First-principles data

At the r²SCAN level, silicon-site phosphorus (site 1 of 10) in monoclinic GeSi5 (No. 8) (1/30 substitution) shows a lattice constant a of 10.70 Å, a b-axis length of 3.894 Å, a lattice parameter c of 12.64 Å, a mean dopant-site bond length (CN = 4) of 2.349 Å and a change in cell volume per atom of -0.442 %.